DFT (r2SCAN) run on NiAs-type TiAs in P63/mmc finished: plasma energy in r2SCAN = 3.48 eV, resistivity at 300 K of a square wire 8 nm wide in r2SCAN = 27.5 μΩ cm, phonon-limited resistivity at 77 K by Ziman's formula in r2SCAN = 4.01 μΩ cm, rise of the phonon-limited resistivity with temperature at 300 K in r2SCAN = 0.38 % per K, Drude lifetime of the electrons at 300 K in r2SCAN = 12.2 fs, ratio of the highest to the lowest resistivity by direction = 2.32
DFT (r2SCAN) run on shandite-type Ni3Sn2S2 in R-3m finished: plasma energy in r2SCAN = 3.34 eV, resistivity at 300 K of a square wire 8 nm wide in r2SCAN = 49.8 μΩ cm, phonon-limited resistivity at 77 K by Ziman's formula in r2SCAN = 6.24 μΩ cm, rise of the phonon-limited resistivity with temperature at 300 K in r2SCAN = 0.36 % per K, Drude lifetime of the electrons at 300 K in r2SCAN = 12.1 fs, ratio of the highest to the lowest resistivity by direction in r2SCAN = 2.38